α-quartz SiO2 (P3221), interstitial B, charge +2, spin 1/2, about C1 symmetry, nucleus: O with 1 B at 1.54 Å and 2 Si at 1.71 to 1.76 Å, 1.54 Å from the atom with the most spin by hybrid DFT (HSE06) (remark: this charge is never the stable one) => ¹⁷O principal hyperfine coupling constant (smallest in magnitude) -25.1 MHz, ¹⁷O HFC principal value Aii (second largest in magnitude) -26.3 MHz, ¹⁷O A-tensor eigenvalue of largest magnitude -43.9 MHz, core-polarisation term of the isotropic ¹⁷O HFCC 3.33 MHz
monoclinic HfO2, C incorporated on the O sublattice (C_O), charge +3, spin 1/2, on the O site with 3 Hf at a mean 2.08 Å, about C1 symmetry, nucleus: O with 1 C at 1.40 Å and 3 Hf at 2.19 to 2.60 Å, 1.4 Å from the atom with the most spin by hybrid DFT (HSE06) => ¹⁷O principal hyperfine coupling constant (smallest in magnitude) 3.47 MHz, ¹⁷O HFC principal value Aii (second largest in magnitude) 6.65 MHz, ¹⁷O A-tensor eigenvalue of largest magnitude -41.7 MHz, core-polarisation term of the isotropic ¹⁷O HFCC 11.3 MHz
alpha-Al2O3 (R-3c), interstitial N (N_i), charge +1, spin 1, about C1 symmetry, nucleus: O with 4 Al at 1.89 to 1.99 Å, 2.47 Å from the atom with the most spin by hybrid DFT (HSE06) (remark: a lower, rearranged state exists; the ground state is unsure) => ¹⁷O principal hyperfine coupling constant (smallest in magnitude) -6.71 MHz, ¹⁷O HFC principal value Aii (second largest in magnitude) -6.94 MHz, ¹⁷O A-tensor eigenvalue of largest magnitude -16.9 MHz, core-polarisation term of the isotropic ¹⁷O HFCC 2.40 MHz